Task: estimate the r2SCAN result for the trigonal ScMgPd2Ga2 (0001) surface (P-3m1) (top layer Mg, then PdGa).
Answer: work function 2.9 eV

Task: estimate the r2SCAN result for the triclinic LaB2O4Cl (010) surface (P-1) (top layer Cl, then La, O and O).
Answer: lowest empty surface level below the bottom of the conduction band 0.15 eV and mean in-plane tensile surface stress -0.5 N/m

Task: estimate the r2SCAN+rVV10 with HSE06 band edges result for the Se_Zn defect in cubic ordered ZnTe0.75Se0.25 (P-43m) (in the growth that favours it most).
Answer: formation energy at the VBM for charge state +2 1.85 eV, formation energy at the VBM for charge state +1 1.86 eV, formation energy at the VBM for charge state 0 2.12 eV, formation energy at the VBM for charge state -1 3.76 eV and formation energy at the VBM for charge state -2 5.08 eV

Q: What does r2SCAN+rVV10 give for the (10-10) surface of Zr2Te3 (R-3) (ending in Zr2Te3 over Zr2Te3)?
A: The work function is 4.5 eV.

Q: What does r2SCAN with HSE06 band edges give for O vacancy in Tb3ONSe2 (C2/m) (remark: further charges may be stable; 4f levels left out)?
A: The transition level ε(2+/+) measured from the VBM is 1.66 eV, the transition level ε(2+/+) measured down from the CBM is 1.27 eV, the transition level ε(+/0) measured from the VBM is 2.36 eV and the transition level ε(+/0) measured down from the CBM is 0.58 eV.

Q: What does r2SCAN with HSE06 band edges give for the Li_Cd defect in monoclinic Ba2Cu2Cd2S5 (C2/m) (remark: further charges may be stable)?
A: The transition level ε(0/-) measured from the VBM is 0.31 eV and the transition level ε(0/-) measured down from the CBM is 1.89 eV.

Q: What does HSE06 give for the N_O defect in trigonal ordered AgIn0.5Al0.5O2 (P-3m1) (site 2d at 1/3 2/3 0.09) (remark: further charges may be stable)?
A: The transition level ε(0/-) measured from the VBM is 0.93 eV and the transition level ε(0/-) measured down from the CBM is 1.12 eV.

Task: estimate the r2SCAN result for the V_Rh[0] defect in tetragonal NdRhIn5 (P4/mmm) (Rh-rich).
Answer: formation energy before relaxation 2.21 eV and net magnetic moment change without the 4f contribution 0.0 μ_B

Task: estimate the HSE06 result for Tl2TeF (C2/m).
Answer: theoretical Eg (monolayer) 2.16 eV

Task: estimate the r2SCAN+rVV10 result for the (011) surface of BaSn2S5 (Pccn) (ending in S over S and S).
Answer: position of filled surface states above the valence band edge 0.60 eV and mean in-plane tensile surface stress 0.6 N/m

Task: estimate the r2SCAN+rVV10 with HSE06 band edges result for Nd substituting for Pd in Pd(IO3)2 (#61) (remark: further charges may be stable).
Answer: emission FWHM at 300 K for hole capture in charge state 0 0.49 eV

Task: estimate the r2SCAN+rVV10 result for the orthorhombic SnO (130) surface (Pmn2_1) (top layer SnO, then SnO, from the bulk band edges).
Answer: electron affinity χ 3.0 eV
In the lab, SnO (P4/nmm) shows an electron affinity of 3.8 eV (printed film about 4 nm thick, UPS).

Task: estimate the r2SCAN+rVV10 result for the (101) surface of Ag2InAlSe4 (I-4) (ending in Ag over Se, from the bulk band edges).
Answer: ionization energy 5.7 eV

Task: estimate the r2SCAN result for a random alloy of Ba2YRu0.75Ir0.25O6 (Fm-3m).
Answer: E_form -2.7 eV per atom

Q: What does r2SCAN+rVV10 give for triclinic Hg(AsF6)Br (P1)?
A: The theoretical band-gap energy is 2.2 eV.

Task: estimate the r2SCAN result for the orthorhombic Ca2MnGaO5 (110) surface (Ima2) (top layer half a layer of Mn, then CaO).
Answer: magnetic moment within the atomic spheres of the uppermost Mn atoms 3.55 μ_B

Q: What does r2SCAN with HSE06 band edges give for the Al_Hg defect in defect chalcopyrite HgAl2Se4 (remark: further charges may be stable)?
A: The unpaired-spin count for q = +1 is 0.00 and the unpaired-spin count for q = 0 is 1.

Q: What does r2SCAN with HSE06 band edges give for the Si_Sb defect in monoclinic Li3Zn2SbO6 (C2/m) (remark: further charges may be stable)?
A: The transition level ε(0/-) measured from the VBM is 1.44 eV and the transition level ε(0/-) measured down from the CBM is 3.10 eV.

Task: estimate the r2SCAN with HSE06 band edges result for O vacancy in MgTa2O6 (P42/mnm) (site 8j at 0.3 0.3 0.32, in the growth that favours it most) (remark: further charges may be stable).
Answer: formation energy at the VBM for charge state +2 -5.09 eV, formation energy at the VBM for charge state +1 -1.49 eV and formation energy at the VBM for charge state 0 2.53 eV

Q: What does r2SCAN with HSE06 band edges give for the N_O defect in orthorhombic BaNdGaO4 (P2_12_12_1) (site 4a at 0.16 0.75 0.47, in the growth that favours it most)?
A: The formation energy (EF = Eg/2) is 1.79 eV.

Task: estimate the r2SCAN+rVV10 result for monoclinic Ba4PN (P2/m).
Answer: E_form -0.8 eV per atom

Task: estimate the r2SCAN result for a random alloy of In0.25Sc0.75TaO4 (P2/c).
Answer: average indium–oxygen nearest-neighbour (NN) separation 2.16 angstrom and average scandium–oxygen nearest-neighbour (NN) separation 2.12 angstrom

Task: estimate the r2SCAN result for the hcp Tl (10-10) surface (top layer Tl, then Tl).
Answer: outward relaxation of surface Tl atoms relative to the slab center -0.20 angstrom

Task: estimate the r2SCAN with HSE06 band edges result for the Cd_Ag defect in tetragonal AgCuCdSiSe4 (I-4) (in the growth that favours it most).
Answer: formation energy at the VBM for charge state +1 -0.40 eV and formation energy at the VBM for charge state 0 0.96 eV